First-principles data

a single Ir adatom at an A step (with a square microfacet) of Ni(111) | transition-state theory on r²SCAN+rVV10 with RPBE's prefactor (remark: this method missed its lab check on barriers; only a scale, as the barrier is under 3 kT) | terrace site-to-site jump frequency per path at 25 °C 3.2e+11 s⁻¹ | terrace site-to-site jump frequency per path at 100 °C 4.6e+11 s⁻¹ | terrace site-to-site jump frequency per path at 250 °C 6.9e+11 s⁻¹ | terrace site-to-site jump frequency per path at 400 °C 8.6e+11 s⁻¹
one Ag adatom at the triangular-microfaceted B step of the Rh(111) surface | transition-state theory on r²SCAN+rVV10 with PBEsol's prefactor (remark: this method missed its lab check on barriers; the slab's magnetism may be an artefact; only a scale, as the barrier is under 3 kT) | terrace site-to-site jump frequency per path at 100 °C 8.6e+10 s⁻¹ | terrace site-to-site jump frequency per path at 250 °C 1.9e+11 s⁻¹ | terrace site-to-site jump frequency per path at 400 °C 2.9e+11 s⁻¹